First-principles data

the reaction SiH4* → SiH3* + H* on Si-terminated CoSi2(111) precovered with 3.4 acac per nm², 1.49 nm² cell, acac: acetylacetonate by harmonic transition-state theory on r²SCAN+rVV10//rev-vdW-DF2 (remark: the same calculation in rev-vdW-DF2 missed its lab check on clean surfaces' barriers; the layer has a lower arrangement that the search missed; the surface itself rearranges; counts from the reactant's rearranged layer; the top may be too high, as its layer is in a higher form than the reactant's) -> log10 of the reactive uptake coefficient at 300 °C, excluding site blocking by the layer -20.8
ordered Mg₀.₂₅Zn₀.₇₅Se (P4̄3m, no. 215), point defect Taᵢ, ordered phase of the alloy by DD-RSH-CAM (remark: a lower state may be missing; this method missed its lab check on levels) -> ZPL energy for electron capture by the +3 charge state 2.57 eV, reorganization energy for electron capture by the q = +3 defect 0.28 eV, avg. phonon energy (e⁻ capture at q = +3) 26 meV, lower bound to the Huang-Rhys S factor for electron capture at a centre in charge state +3 10.7, classical barrier for nonradiative electron capture in the +3 charge state 4.69 eV, PL peak position for radiative electron capture by the +3 charge state 2.29 eV
CH₃OH* dissociation to CH₂OH* and H* on the Ru(101̄5) surface with 1.8 preadsorbed EtCp ligands per nm², 1.69 nm² surface supercell by harmonic transition-state theory on rev-vdW-DF2 (remark: this method missed its lab check on clean surfaces' barriers) -> log10 k_f(200 °C) in s⁻¹ 8.0, log10 k_f(300 °C) in s⁻¹ 8.8, log10 k_f(400 °C) in s⁻¹ 9.5, log10 of the reverse rate constant in s⁻¹ at 300 °C, per site at unit coverages 3.5
short-circuited metal-ferroelectric-metal capacitor with (001)-oriented Pca21 ZrO₂ and WSi₂(110) electrodes, 8 cation planes thick, tetragonal WSi2 strained to fit the film, abrupt single-domain model, polarization counted from cubic fluorite by PBEsol on r²SCAN+rVV10 geometries (remark: not checked against measurements; the electrode is strained by up to 7.2%) -> normal component of the electric field within the film (negative if directed against the polarisation) 5.7 MV/cm
HfAl₃ (I4/mmm, no. 139), D0₂₂ phase by r²SCAN (remark: not checked against measurements) -> ballistic conductance per cross-sectional area of the bulk crystal for [100] transport at 300 K 0.521 ×10¹⁵ S/m²
aqueous [Zr(H3SiO4)(OH)2(H2O)3]⁺, distorted octahedral, singlet, ligand bound by 1 O, protonated at O ×3; ligand, in any protonation state: silicate by B3LYP-D4/C-PCM with no outer waters -> Zr–O(ligand) distance 2.016 Å, Zr–O(hydroxo) bond length 1.971 Å, shortest zirconium–water bond length 2.285 Å, greatest zirconium–oxygen bond length to an aqua ligand 2.310 Å
monoclinic hafnia (P2₁/c, no. 14), (N_O–La_Hf) defect complex, charge -1, spin 1/2, on the O site with 4 Hf at a mean 2.20 Å, about C1 symmetry, nucleus: N with 3 Hf at 2.17 to 2.24 Å and 1 La at 2.42 Å, part of the defect and with the most spin by HSE (remark: this charge is never the stable one) -> p-orbital spin population in the atom's PAW sphere 0.519 electrons
PtF₆ on the Si-terminated PtSi(011) surface (axes b < a < c) with a precoverage of 2.5 H per nm², 1.58 nm² surface supercell by r²SCAN+rVV10//rev-vdW-DF2 (remark: the same calculation in rev-vdW-DF2 missed its lab check on clean surfaces; it may split as it lands) -> adsorbate binding energy (negative = attractive) -7.32 eV
AlSb (F-43m), Pd on Al's site by HSE (remark: spin-orbit coupling matters here, and is left out; less sure for a partly filled d or f shell) -> E(+1/0) - E_VBM 0.21 eV, donor ionization energy (+1/0) 1.55 eV, acceptor ionization energy (0/−1) 0.60 eV, E_CBM - E(0/−1) 1.16 eV, E(−1/−2) - E_VBM 1.09 eV, E_CBM - E(−1/−2) 0.66 eV
amorphous InGaZnO₄ (a-InGaZnO₄), O atom (neighbours Ga at 1.87 Å (which has 4 O), Zn at 1.95 Å (4 O), Zn at 2.24 Å (5 O), In at 2.26 Å (6 O); 2.58 Å from the defect) at an O vacancy (charge +2; the missing O was bonded to 1 In, 1 Ga and 2 Zn; nearest metals Zn at 2.2 Å, Zn at 2.4 Å, Ga at 2.5 Å, In at 2.6 Å and Ga at 3.5 Å), broadening width 1 eV, energies corrected to reproduce the experimental peak in ZnO by LAK with a full core hole on r²SCAN geometries (remark: such values missed their lab check; a learned potential made the glass) -> oxygen K-edge photoabsorption onset (defined by σ reaching 0.25 Mb) 532.18 eV, spectral centroid E_c of the oxygen K-edge absorption in the range 528 to 548 eV 538.27 eV, X-ray absorption peak energy E_p (O K edge, 1st of 2 peaks) 534.0 eV, energy of the 2nd of 2 peaks in the O K-edge XANES 545.1 eV
wurtzite gallium(III) nitride, (Fᵢ–P_N) defect complex, total magnetization (μB): 0 for q = +3, 1 for q = +2, metastable minimum for q = +3 by DD-r²SCAN + one-dimensional multiphonon theory with HSE06 coupling (remark: it has rearranged away from the named sites; one charge is never the lowest (negative U); the repulsion is overstated; such values missed their lab check badly, and real capture can be far faster) -> direct NMP hole capture cross section, 300 K, charge state +2 1.1e-19 cm²
ZrN (zirconium mononitride) (Fm3̄m, no. 225), point defect Heᵢ, preferred site, He with 4 N and 4 Zr as neighbors, referenced to gas-phase He by r²SCAN+rVV10 on rescaled r²SCAN geometries (remark: not checked against measurements) -> dissolution energy neglecting zero-point vibrations 3.97 eV, solution energy including r2SCAN zero-point energy 4.11 eV
SiO₂ (amorphous, surface OH: 4.1 nm⁻²), band of the Si-O stretch of O bonded to Hf and Si (mixed with the Si-O stretch of OH bonded to Si; antisymmetric Hf-O stretch of O bonded to Hf and Si; the lower in wavenumber of 2 such; one mode per cell) at the reacting site after the step O-H* + O-HfBr3* → (O)2HfBr2* + HBr (earlier: HfBr4 binds at O-H and loses Br as HBr), 1.5 nm² supercell by GGA-PBEsol (remark: not checked against measurements; one small patch, and a learned potential made the glass; the product may have lower forms; rough, from few k-points) -> absolute IR intensity A per cell (E ∥ surface, both directions summed) 780 km/mol
reaction TaI* → Ta* + I* on Al-terminated Al₃Ta(110) precovered with 17.2 Al per nm², 1.4 nm² surface supercell by harmonic transition-state theory on rev-vdW-DF2 (remark: this method missed its lab check on clean surfaces' barriers; the surface itself rearranges; an adsorbed state may be short-lived; the barrier may be far too high, as the path may not begin at the reactant's lowest pose; only an estimate, as no saddle converged) -> log10 k_f(200 °C) in s⁻¹ 4.8, log10 k_f(300 °C) in s⁻¹ 6.3, log10 k_f(400 °C) in s⁻¹ 7.4
the gas-phase dissociation AlCl2(OPh) → AlCl2 + OPh by CCSD(T)//ωB97X-D3(BJ) (remark: not checked against measurements) -> 0 K bond dissociation energy 4.22 eV
Ge(100)-(2×1), with one SH and one H on each dimer, and every SH on the same side of the row, band of the S-H stretch of weakly hydrogen-bonded SH bonded to Ge (one mode per cell) at the reacting site after the step S-H* + MoO2Cl2 → S-MoO2Cl* + HCl, 1.3 nm² cell by GGA-PBEsol (remark: not checked against measurements; the product may have lower forms; rough, from few k-points) -> absolute IR intensity A per cell (E ∥ surface, both directions summed) 270 km/mol
polar orthorhombic (Pca21) ZrO2 with Zn on 3.12% of the cation sites and compensating vacancies on 1.56% of the O sites, clamped to the polar phase's (001) plane at +2% biaxial strain, in its own lowest orientation, one quasi-random Zr31ZnO63 cell by r²SCAN+rVV10 (remark: not checked against measurements) -> pseudocubic short-axis length 5.003 Å, intermediate-length cell edge in the pseudocubic setting 5.160 Å, largest of the three pseudocubic cell lengths 5.369 Å
BiSbTe3 (P2/m), interstitial B, an ordered alloy, with the pure elements as reservoirs by HSE (remark: an unsure finite-size correction; a lower state may be missing; not checked against measurements) -> defect formation energy with E_F halfway between the VBM and CBM 2.07 eV, equilibrium charge state for a mid-gap Fermi level 1 e, charge-state +3 formation energy (E_F at the VB maximum) 1.17 eV, charge-state +1 formation energy (E_F at the VB maximum) 1.75 eV
InN (101̄0) surface, otherwise clean, reaction GaCl2* + H* → GaCl* + HCl(g) (elimination from an adsorbed fragment; the group's Cl leaves with the other site's H) at two bonded surface atoms (In-H and N-GaCl2), surface cell area 1.61 nm² by HSE06-D3(BJ)//r²SCAN+rVV10 (remark: not checked against measurements; the surface rearranged as it relaxed) -> energy of reaction to the separated products 1.36 eV
amorphous In-Ga oxide (In:Ga = 2:1), In atom (bonded to 6 O; 2.15 Å from the defect) at an O vacancy (charge +2; the missing O was bonded to 4 In; nearest metals In at 2.1 Å, In at 2.2 Å, In at 2.4 Å, In at 2.7 Å and In at 3.2 Å) by LAK on r²SCAN geometries (remark: such values missed their lab check, which had only other elements; a learned potential made the glass) -> ¹¹⁵In nuclear quadrupole coupling constant (C_Q) -281 MHz
O vacancy with added H near the interface of amorphous Al₂O₃ on monolayer MoS₂, 1.5 Å into the a-Al₂O₃ from interface 1 by r²SCAN+rVV10 (remark: one site in one model; includes a wider rearrangement of the stack; a lower structure may be missing; not checked against measurements) -> binding energy (positive if bound) relative to interstitial H 6.5 Å into the amorphous Al2O3 (Fermi level at the CBM of monolayer MoS2) 0.37 eV
monoclinic zirconium dioxide (P2₁/c, no. 14), (Y_Zr–C_O) defect complex, charge 0, spin 1/2, on the O site with 3 Zr at a mean 2.09 Å, about C1 symmetry, nucleus: Zr with 7 O at 2.04 to 2.28 Å, 3.17 Å from the atom with the most spin by r²SCAN on HSE06 geometries (remark: the isotropic part lacks core polarization; in a test radical the isotropic part was over 25% off the all-electron value) -> ⁹¹Zr anisotropic hyperfine coupling constant b (A∥ = a + 2b) -1.92 MHz
water attack on the SiN_x model cluster Si(NH₂)₂(OH)-NHSiH₃ in the aqueous phase with rupture of the Si–N bond, 2 additional explicit water molecules, pure water, associative mechanism by PBE0-D3(BJ)/SMD//B3LYP-D4 (remark: this method missed its lab check) -> ΔG(isolated reactants → Si–N cleavage TS4) at 25 °C 31.6 kJ/mol, Gibbs free energy change from the separated reactants to the product complex at 25 °C -31.9 kJ/mol
reactant complex of the gas-phase protolysis MoCp2Cl2 + HI → MoCpCl2I + CpH, spin singlet by ωB97X-D3(BJ) -> entropy with respect to the infinitely separated reactants (298 K, 1 bar) -148.6 J/(mol K), bond length d_Cl–H of the additional bond between the two reacting species 2.06 Å, Mayer bond order for the additional inter-reactant Cl-H bond 0.14, Σq_Hirshfeld (atoms of reactant 1) 0.09 e